Within r²SCAN+rVV10, triclinic MgGa2Te2Se2 [P1, No. 1] (calculated at 600 K) is found to have a median mean free path (MFP) of heat-conducting phonons of 40 nm, a thermal-conductivity-weighted median phonon group velocity of 1.9 km s⁻¹ and a median heat-carrier lifetime of 18 ps.
Within r²SCAN and r²SCAN+rVV10, triclinic Cs2PSe5 [P-1, No. 2] is found to have an ωLO,max of 483 1/cm.
zinc-blende cadmium selenide was studied in DFT-r2SCAN, where its fixed-lattice el-ph contribution to dE_g/dT at 300 K equals -0.35 meV/K, its explicit (electron-phonon) part of the zero-point shift of Eg equals -49 meV and its electron-phonon renormalization of the band gap at 300 K (fixed lattice) equals -134 meV.
Holes in rhombohedral CaBi2PdO6 [R3, No. 146] was studied in r²SCAN + spin-orbit coupling (remark: The undoped crystal's own electrons and holes change the coefficient by 10 μV/K or more up to 10¹⁸ per cm³ at 900 K, and the second set's often at heavier doping and lower temperature too. Those values hang on the gap, and on giving electrons and holes the same relaxation time. r2SCAN usually makes a gap too narrow. HSE06 gives these bands a gap of 2.23 eV), where its Seebeck coefficient at 300 K and a carrier concentration of 1e+18 cm⁻³ equals 592 μV/K, its Seebeck coefficient at 300 K and a carrier concentration of 1e+19 cm⁻³ equals 394 μV/K, its Seebeck coefficient at 300 K and a carrier concentration of 1e+20 cm⁻³ equals 209 μV/K and its Seebeck coefficient at 300 K and a carrier concentration of 1e+21 cm⁻³ equals 96 μV/K.
monoclinic RbBa2(N3)5 [P2/c, No. 13] was studied in DFT-r2SCAN (remark: without LO-TO splitting), where its highest-frequency Γ mode without LO–TO splitting equals 2183 1/cm.
Within DFT-r2SCAN, Y2CrO6 [C2/c] is found to have a hull distance of 0.0 meV atom⁻¹, a cohesive energy of 6.20 eV per atom and a crystallographic density Dx of 4.90 g/cm3.
rhombohedral MgMnN2 [R-3m, No. 166] was studied in DFT-r2SCAN, where its minimum manganese–nitrogen bond distance d_min equals 2.01 Å and its minimum magnesium–nitrogen bond distance d_min equals 2.16 Å.
triclinic BaH2SiP4O14 [P-1, No. 2] was studied in DFT-r2SCAN, where its total (electronic + ionic) dielectric constant equals 7.2.
The Ba 3d5/2 core level of BaY2S4 [Pnma] was studied in DFT-HSE06, where its core-electron binding energy (CEBE) measured from the VB top equals 774.59 eV.
Within r²SCAN+rVV10, Ba2YSe3 [C2/m] (at 300 K) (remark: metallic, and in good metals electrons carry most of the heat; the lattice part leaves out scattering by electrons, so may be too high) is found to have a lattice component of thermal conductivity (κl) of 5.6 W/m-K, a monoisotopic lattice thermal conductivity of 5.7 W/m-K, a κL at 100 nm grain size of 3.6 W/m-K, a phononic thermal diffusivity of 4.3 mm²/s, an isochoric volumetric heat capacity of 1.31 MJ/(m³ K) and an anharmonic phonon linewidth as a percentage of phonon frequency (weighted by heat capacity) of 0.81.
ZnZrF6 [R-3] was studied in DFT-r2SCAN, where its rms vibrational amplitude of zinc in the c direction at 298 K equals 0.092 Å, its Zn RMS displacement ⊥ c at 298 K equals 0.097 Å, its rms vibrational amplitude of zirconium in the c direction at 298 K equals 0.085 Å, its Zr RMS displacement ⊥ c at 298 K equals 0.090 Å, its rms vibrational amplitude of fluorine in the c direction at 298 K equals 0.137 Å and its F RMS displacement ⊥ c at 298 K equals 0.133 Å.
Within r²SCAN + spin-orbit coupling, electrons in monoclinic cadmium tetraphosphide [P21/c, No. 14] (remark: The undoped crystal's own electrons and holes change the coefficient by 10 μV/K or more up to 10¹⁸ per cm³ at 600 K and up to 10¹⁹ at 900 K, and the second set's often at heavier doping and lower temperature too. Those values hang on the gap, and on giving electrons and holes the same relaxation time. r2SCAN usually makes a gap too narrow. HSE06 gives these bands a gap of 1.03 eV) is found to have a maximum power factor per unit relaxation time (PF/τ) at 300 K of 8.0 ×10¹⁰ W/(m K² s), a maximum power factor per unit relaxation time (PF/τ) at 600 K of 21 ×10¹⁰ W/(m K² s) and a maximum power factor per unit relaxation time (PF/τ) at 900 K of 38 ×10¹⁰ W/(m K² s).
tetragonal Li4SrN2 [I41/amd, No. 141] was studied in DFT-r2SCAN, where its F_vib(50 K) equals 67 meV atom⁻¹, its F_vib(100 K) equals 66 meV atom⁻¹, its F_vib(200 K) equals 58 meV atom⁻¹, its F_vib(298 K) equals 43 meV atom⁻¹, its F_vib(600 K) equals -39 meV atom⁻¹ and its F_vib(1000 K) equals -203 meV atom⁻¹.
Mg3PtO2(BO3)2 [C2/m] was studied in DFT-r2SCAN, where its high-frequency dielectric constant equals 3.87, its ionic contribution to the dielectric constant equals 4.15, its index of refraction (n) equals 1.97, its birefringence equals 0.249, its reflectance R (hν < Eg) equals 0.106 and its clamped-ion polarisability equals 16.0 Å³ per formula unit.
Within r²SCAN + spin-orbit coupling, rhombohedral MgSb2Te4 [R-3m, No. 166] (remark: The undoped crystal's own electrons and holes change the coefficient by 10 μV/K or more up to 10¹⁸ per cm³ at 600 K and up to 10¹⁹ at 900 K, and the second set's often at heavier doping and lower temperature too. Those values, of which some even have their sign reversed, hang on the gap, and on giving electrons and holes the same relaxation time. r2SCAN usually makes a gap too narrow. HSE06 gives these bands a gap of 0.48 eV) is found to have an intrinsic carrier concentration at 300 K of 3.9e+15 cm⁻³, an intrinsic carrier concentration at 600 K of 5.3e+17 cm⁻³ and an intrinsic carrier concentration at 900 K of 4.8e+18 cm⁻³.
Within r²SCAN+U, rhombohedral CoAl3O6 [R3, No. 146] is found to have an rms vibrational amplitude of cobalt in the c direction at 298 K of 0.045 Å, a Co RMS displacement ⊥ c at 298 K of 0.044 Å, an rms vibrational amplitude of aluminum in the c direction at 298 K of 0.054 Å, an Al RMS displacement ⊥ c at 298 K of 0.053 Å, an rms vibrational amplitude of oxygen in the c direction at 298 K of 0.059 Å and an O RMS displacement ⊥ c at 298 K of 0.056 Å.
Within DFT-r2SCAN, monoclinic barium diselenite [P21/c, No. 14] is found to have a 1D u_rms(Ba) at 0 K of 0.040 Å, a 1D u_rms(Se) at 0 K of 0.042 Å and a 1D u_rms(O) at 0 K of 0.068 Å.
Within r²SCAN and HSE06, triclinic Cu4O(SeO3)3 [P-1, No. 2] is found to have an ωLO,max of 836 1/cm.
Within HSE06 + spin-orbit coupling, electrons in rosiaite-type calcium metaantimonate is found to have a maximum power factor per unit relaxation time (PF/τ) at 300 K of 2.7 ×10¹⁰ W/(m K² s), a maximum power factor per unit relaxation time (PF/τ) at 600 K of 7.4 ×10¹⁰ W/(m K² s) and a maximum power factor per unit relaxation time (PF/τ) at 900 K of 13 ×10¹⁰ W/(m K² s).
orthorhombic BaCaMgAs2 [Cmc21, No. 36] was studied in HSE06 + spin-orbit coupling, where its Seebeck coefficient at zero doping and T = 600 K equals -174 μV/K and its Seebeck coefficient at zero doping and T = 900 K equals -162 μV/K.
Holes in Ba4Bi3SbO12 [C2/m] was studied in HSE06 + spin-orbit coupling, where its Seebeck coefficient at 900 K and a carrier concentration of 1e+18 cm⁻³ equals 714 μV/K, its Seebeck coefficient at 900 K and a carrier concentration of 1e+19 cm⁻³ equals 518 μV/K, its Seebeck coefficient at 900 K and a carrier concentration of 1e+20 cm⁻³ equals 320 μV/K and its Seebeck coefficient at 900 K and a carrier concentration of 1e+21 cm⁻³ equals 123 μV/K.
Within HSE06 + spin-orbit coupling, holes in monoclinic ScAs3S6 [P21/m, No. 11] is found to have a Seebeck coefficient at 300 K and a carrier concentration of 1e+18 cm⁻³ of 569 μV/K, a Seebeck coefficient at 300 K and a carrier concentration of 1e+19 cm⁻³ of 372 μV/K, a Seebeck coefficient at 300 K and a carrier concentration of 1e+20 cm⁻³ of 178 μV/K and a Seebeck coefficient at 300 K and a carrier concentration of 1e+21 cm⁻³ of 15 μV/K.
Electrons in SrGaAlS4 [P4/nbm] was studied in r²SCAN + spin-orbit coupling, where its Seebeck coefficient at 300 K and a carrier concentration of 1e+18 cm⁻³ equals -384 μV/K, its Seebeck coefficient at 300 K and a carrier concentration of 1e+19 cm⁻³ equals -195 μV/K and its Seebeck coefficient at 300 K and a carrier concentration of 1e+20 cm⁻³ equals -59 μV/K.
Within DFT-r2SCAN, rock-salt hafnium nitride [Fm-3m, No. 225] is found to have a direction-averaged coefficient of linear thermal expansion (CLTE) at 300 K of 6.9 10⁻⁶/K, a mean coefficient of linear thermal expansion from 300 to 1000 K of 8.0 10⁻⁶/K, a direction-averaged linear thermal expansivity at 300 K from a full quasi-harmonic calculation of 7.1 10⁻⁶/K, a mode-averaged Grüneisen parameter ⟨γ⟩ at T = 300 K of 1.97, a thermal pressure coefficient at 300 K of 5.7 MPa/K and a zero-point volume expansion of 0.56 % of volume. In the lab, it shows a linear thermal expansion coefficient of 6.9 10⁻⁶/K (fcc).
Hf2FePdSb2 [I-42d] was studied in DFT-r2SCAN (remark: without LO-TO splitting), where its highest-frequency Γ mode without LO–TO splitting equals 260 1/cm.
monoclinic lanthanum oxyorthosilicate [C2/c, No. 15] was studied in DFT-r2SCAN, where its frequency of the strongest IR mode equals 944 1/cm, its intensity of the strongest infrared line equals 1012 km/mol, its combined IR intensity of all vibrational modes equals 6822 km/mol and its ωLO,max equals 1019 1/cm.
orthorhombic Ba5Te4Se [Immm, No. 71] was studied in r²SCAN+rVV10 and r²SCAN, where its Fröhlich coupling constant α for holes equals 2.15, its hole polaron binding energy equals 39 meV, its polaron-renormalized hole effective mass equals 0.79 m_0 and its mean polar LO phonon energy equals 18 meV.
orthorhombic potassium tetrathiovanadate [Pnma, No. 62] was studied in r²SCAN+rVV10, where its 1D u_rms(K) at 298 K equals 0.166 Å, its 1D u_rms(V) at 298 K equals 0.117 Å and its 1D u_rms(S) at 298 K equals 0.150 Å.
Within DFT-r2SCAN, rhombohedral Y6PtO12 [R-3, No. 148] is found to have a phonon band center of 323 1/cm, an equivalent Debye temperature for the first phonon frequency moment of 619 K, a width of the largest phonon bandgap of 0 1/cm, a phonon zero-point energy EZP of 60.0 meV atom⁻¹ and a specific heat at constant volume at 298 K of 0.412 J/(g K).
Tutton's salt Rb2Ni(SO4)2·6H2O was studied in r²SCAN+U, where its specific heat at constant volume at 298 K equals 0.775 J/(g K).
Within r²SCAN + spin-orbit coupling, electrons in hexagonal BaGaAsO [P63mc, No. 186] is found to have a Seebeck coefficient at 300 K and a carrier concentration of 1e+18 cm⁻³ of -370 μV/K, a Seebeck coefficient at 300 K and a carrier concentration of 1e+19 cm⁻³ of -186 μV/K and a Seebeck coefficient at 300 K and a carrier concentration of 1e+20 cm⁻³ of -40 μV/K.
monoclinic Ag2MgMnO4 [P2/m, No. 10] was studied in r²SCAN+U, where its 1D u_rms(Ag) at 298 K equals 0.089 Å, its 1D u_rms(Mg) at 298 K equals 0.075 Å, its 1D u_rms(Mn) at 298 K equals 0.062 Å and its 1D u_rms(O) at 298 K equals 0.074 Å.